Relaxed structures from a DFT study of the gas-phase ligand exchange Ga(C2H5)(CH3)2 + Zn(C2H5)2 → Ga(C2H5)2(CH3) + Zn(C2H5)(CH3)

They can include metastable forms and fragments. Learned potentials proposed many of the starting structures.

The products' complex (8 C, 1 Ga, 21 H and 1 Zn atoms, singlet), relaxed in ωB97X-D3(BJ):
31
pbc="F F F"
Ga -0.596 0.233 -1.076
C 0.619 1.759 -0.662
H 1.225 1.897 -1.578
H 1.363 1.506 0.115
C -0.098 3.065 -0.308
H -0.661 2.973 0.636
H -0.827 3.35 -1.085
H 0.598 3.913 -0.186
C -2.238 0.525 -2.121
H -2.934 -0.324 -2.034
H -2.768 1.436 -1.803
H -1.99 0.641 -3.189
C -1.84 0.12 1.172
H -2.147 0.116 2.234
H -2.118 1.116 0.797
H -2.473 -0.629 0.672
Zn 0.079 -0.357 1.437
C 0.212 -1.604 -1.092
H 1.175 -1.674 -0.558
H 0.484 -1.718 -2.159
C -0.717 -2.751 -0.679
H -0.942 -2.728 0.402
H -1.687 -2.694 -1.2
H -0.286 -3.744 -0.891
C 1.79 -0.912 2.197
H 1.8 -0.676 3.276
H 1.82 -2.016 2.139
C 3.038 -0.325 1.523
H 3.972 -0.732 1.949
H 3.086 0.771 1.633
H 3.059 -0.537 0.44

The reactants' complex (8 C, 1 Ga, 21 H and 1 Zn atoms, singlet), relaxed in ωB97X-D3(BJ):
31
pbc="F F F"
Ga 0.812 -0.496 -0.933
C 1.8 0.626 0.395
H 2.643 1.053 -0.18
H 1.234 1.513 0.731
C 2.333 -0.155 1.601
H 2.981 0.457 2.252
H 2.921 -1.033 1.287
H 1.512 -0.536 2.232
C 1.635 -2.156 -1.601
H 0.873 -2.885 -1.918
H 2.276 -2.637 -0.845
H 2.264 -1.936 -2.479
C -0.517 0.429 -2.107
H -1.272 -0.266 -2.505
H -1.043 1.302 -1.685
H 0.056 0.812 -2.969
Zn -1.066 0.393 0.684
C -0.822 -1.599 0.712
H -1.072 -1.714 1.785
H 0.162 -2.095 0.657
C -1.844 -2.365 -0.141
H -2.859 -1.945 -0.041
H -1.589 -2.323 -1.212
H -1.904 -3.431 0.137
C -1.81 2.166 1.038
H -2.128 2.219 2.095
H -2.744 2.241 0.45
C -0.894 3.352 0.707
H 0.003 3.367 1.348
H -1.403 4.322 0.844
H -0.538 3.32 -0.337
